Formula  Symmetry  System  Method  Remark  Result
Mn-Pt-Ni compound Mn2PtNi5  Pmmm  +2% uniaxial strain along [100], other dimensions held  WC  -  DOS near EF (about ±0.2 eV) 1.111 states/eV per atom; spin polarization ratio near the Fermi energy 14.82 %; maximum spin magnetic moment on a single atom 3.141 μB
Pb2SiGe3  P3m1  -  LDA  -  DOS near EF (about ±0.2 eV) 0.147 states/eV per atom
indium vanadium telluride (InVTe3)  P3m1  +2% biaxial strain in the (0001) plane  LDA  -  DOS near EF (about ±0.2 eV) 0.684 states/eV per atom; spin polarization ratio near the Fermi energy 94.45 %; maximum spin magnetic moment on a single atom 1.967 μB
C1 Si1 Ta2  R-3m  -  r2SCAN  -  DOS near EF (about ±0.2 eV) 0.633 states/eV per atom; average Fermi velocity 5.319 10⁵ m/s
Zr-Ni-Zn-Al compound Zr2NiZnAl2  C2/m  -3% biaxial strain in the (001) plane  LDA  -  DOS near EF (about ±0.2 eV) 0.644 states/eV per atom
lead strontium indium oxide (Pb2SrInO6)  Fm-3m  -  PBEsol  -  DOS near EF (about ±0.2 eV) 1.029 states/eV per atom
zirconium sulfide (ZrS)  P4/nmm  -1.5% biaxial strain in the (001) plane  PBEsol  -  DOS near EF (about ±0.2 eV) 0.653 states/eV per atom
Ge2 Si5 Sn3  R3m  -  PBEsol  doubtful  DOS near EF (about ±0.2 eV) 0.143 states/eV per atom